DFT results

Crystal, Case, Theory, Remark, Result
gaseous TiCl(NMe2)2⁺, "singlet, cation of: chlorobis(dimethylamido)titanium", ωB97X-D3(BJ), -, ZPE 4.551 eV
gaseous Hf(OH)⁺, "singlet, cation of: hydroxohafnium", ωB97X-D3(BJ), -, ZPE 0.348 eV
gaseous Ir(O2CH)2⁺, "triplet, cation of: bis(formato)iridium", ωB97X-D3(BJ), -, ZPE 1.346 eV
gaseous La(OH)3⁺, "doublet, cation of: trihydroxolanthanum", ωB97X-D3(BJ), -, ZPE 0.987 eV; highest vibrational frequency in the harmonic approximation 3931 1/cm
gaseous TiMe⁺, "triplet, cation of: methyltitanium", ωB97X-D3(BJ), -, ZPE 0.911 eV; lowest vibrational frequency in the harmonic approximation 431 1/cm; highest vibrational frequency in the harmonic approximation 3106 1/cm
gaseous GaMe2(OMe)⁻, "doublet, anion of: methoxodimethylgallium", ωB97X-D3(BJ), the ion is at best metastable, ZPE 3.016 eV
gaseous AlFBr⁻, "singlet, anion of: bromofluoroaluminium", ωB97X-D3(BJ), -, ZPE 0.068 eV
gaseous WCl5(NEtMe)⁻, "doublet, anion of: pentachloro(ethylmethylamido)tungsten", ωB97X-D3(BJ), -, ZPE 3.218 eV